DFT results

Within harmonic transition-state theory on r2SCAN+rVV10//rev-vdW-DF2, CH2NH2(ads) → CH2(ads) + NH2(ads) on Mo(321) (remark: the same calculation in rev-vdW-DF2 missed its lab check on barriers) is found to have a log₁₀ of the forward rate constant kf (s⁻¹) at 200 °C of 5.8, a log₁₀ of the forward rate constant kf (s⁻¹) at 300 °C of 7.1, a log₁₀ of the forward rate constant kf (s⁻¹) at 400 °C of 8.0 and a lg(k_rev/s⁻¹) at 300 °C, site-normalised, unit coverages of -5.6.

Within r2SCAN, an In atom (neighbours O at 2.05, 2.10, 2.13, 2.15 and 2.27 Å; nearest metal In at 3.15 Å; 4.4 Å from the defect) at an O vacancy (charge +1; the missing O was bonded to 3 In; nearest metals In at 1.9 Å, In at 2.0 Å, In at 2.9 Å, In at 3.6 Å and In at 3.7 Å) in a-In2O3 (remark: not checked against measurements; a learned potential made the glass; it may ionize in a larger cell; this method's Ga and In couplings were 30 to 70% too small in two measured radicals; the isotropic part lacks core polarization; this form is never the stable one in HSE06) is found to have a ¹¹⁵In Fermi contact hyperfine coupling of 125 MHz, a ¹¹⁵In A-tensor principal value (smallest by absolute value) of 122 MHz, a ¹¹⁵In hyperfine coupling tensor principal component (intermediate in magnitude) of 122 MHz and a largest-magnitude principal value of the ¹¹⁵In hyperfine tensor of 132 MHz.

Within r2SCAN with semicore states, an O atom (bonded to 3 In at 2.06 to 2.18 Å) in amorphous InGaZnO4 of low density (4.75 g/cm³) (defect-free, quenched sample 6) (remark: such values missed their lab check; a learned potential made the glass) is found to have a nuclear quadrupole coupling constant C_Q of ¹⁷O of 2.96 MHz.

The reaction RuO4 → RuO3* + O* at a full inhibitor layer of bis(dimethylamino)dimethylsilane (bound by SiMe2(NMe2)2 → SiC6H17N2* + ½ H2; 1.9 per nm²), less one molecule per cell, on clean (0001) facet of Ru (1.57 nm² periodic slab model) was studied in r2SCAN+rVV10 (remark: not checked against measurements; an unconfirmed saddle), where its TS energy relative to separated reactants equals -5.75 eV and its increase in TS energy caused by the inhibitor, relative to the uninhibited surface, each at its best site equals -0.48 eV.

Within ωB97X-D3(BJ), the TS of the ligand exchange MoO2I2(g) + Al(CH3)3(g) → MoO2(CH3)I(g) + Al(CH3)2I(g) (singlet pathway) is found to have an Al-I distance (forming bond) of 4.54 Å and a Mayer bond order between the bond-forming Al and I atoms of 0.00.

a bilayer of WSSe (S-W-Se from the bottom) on WSe2 sliding from AbA BaB to AbA CbC stacking (site order bottom to top, uppercase = anion, coherently strained layers) was studied in optB86b-vdW (remark: not checked against measurements), where its unit cell length a equals 3.262 Å, its change in the electrostatic potential step (top vacuum minus bottom vacuum) equals -13.0 mV and its switchable vertical polarization in 2D (half the absolute difference in areal dipole density between the two states) equals 0.058 pC/m.

A surface Ir atom (bonded to O and 9 Ir, and to Zr of the adsorbate; 1.2 Å below the adsorbate-free surface's top heavy atom) beside intact adsorbed ZrCl4 on Ir(111), with a quarter layer of O in fcc hollows (2×2) (coverage 0.98 per nm²) was studied in r2SCAN ΔSCF on r2SCAN+rVV10 geometries (remark: its lab check passed, but had no case like this), where its binding energy of the Ir 4f7/2 photoemission line (zero at the Fermi level, calibrated using one measured line) equals 60.65 eV, its Ir 4f7/2 binding energy shift relative to the substrate peak equals -0.16 eV, its initial-state term of ΔEB(Ir 4f7/2) relative to the substrate line equals -0.30 eV and its final-state (screening) contribution to the Ir 4f7/2 binding energy shift from the substrate line equals 0.14 eV.

Cl/β-Si3N4(0001) (6.0 OH nm⁻², 6.0 NH nm⁻²) (θ = 0.67 nm⁻²) was studied in RPBE-D3//r2SCAN+rVV10 (remark: not checked against measurements; a self-trapped state could be lower; the gap nearly closes, so it's sensitive to the cell and method; the surface is metastable, as it has a lower form), where its ΔE_ads (negative means binding) equals -1.15 eV and its E(adsorbate/surface) − E(surface) − ½E(Cl2) equals 0.14 eV.